With r2SCAN, we obtain for Rh$_{4}$In$_{3}$Sn [I4/mmm] a density of states at the Fermi level of 0.32 per eV per atom. Calculations on Sc$_{5}$SbTe$_{4}$ [I4/m] with r2SCAN+rVV10 yield a density of states at the Fermi level of 0.68 per eV per atom. Calculations on Ta5AuS [F-43m] with r2SCAN yield a density of states at the Fermi level of 0.50 per eV per atom. Calculations on Sr$_{2}$Ir$_{2}$In [C2/c] with r2SCAN yield a density of states at the Fermi level of 0.53 per eV per atom. Calculations on Sr$_{4}$Pd$_{3}$Zn [Pmm2] with r2SCAN yield a density of states at the Fermi level of 0.52 per eV per atom. Calculations on Sr2ZnAl3 [Pmm2] with r2SCAN yield a density of states at the Fermi level of 0.46 per eV per atom. With r2SCAN, we obtain for Ca$_{2}$NiIrSn$_{4}$ [Amm2] a density of states at the Fermi level of 0.37 per eV per atom. With r2SCAN+rVV10, we obtain for Ba$_{2}$AuHfTe$_{5}$ [Cmc2$_{1}$] a density of states at the Fermi level of 0.27 per eV per atom. Calculations on Mg2PtSi2 [C2/m] with r2SCAN yield a density of states at the Fermi level of 0.25 per eV per atom. Calculations on Fe$_{2}$(PO$_{4}$)$_{3}$ [R$\bar{3}$c] with r2SCAN+U yield a density of states at the Fermi level of 0.17 per eV per atom. With r2SCAN+rVV10, we obtain for LaZrSe$_{3}$ [Cmcm] a density of states at the Fermi level of 0.34 per eV per atom. With r2SCAN, we obtain for Nb$_{3}$B$_{3}$C [Cmcm] a density of states at the Fermi level of 0.22 per eV per atom. With r2SCAN, we obtain for ZrRh$_{3}$In$_{2}$ [Cmmm] a density of states at the Fermi level of 0.50 per eV per atom. Calculations on Gd$_{2}$Sc$_{2}$Tl$_{2}$O [I4/mmm] with r2SCAN yield a density of states at the Fermi level of 0.22 per eV per atom. Calculations on Ba$_{2}$Mg$_{4}$InSi$_{3}$ [P$\bar{4}$m2] with r2SCAN yield a density of states at the Fermi level of 0.28 per eV per atom. Calculations on DyCoGa5 [P4/mmm] with r2SCAN yield a density of states at the Fermi level of 0.25 per eV per atom.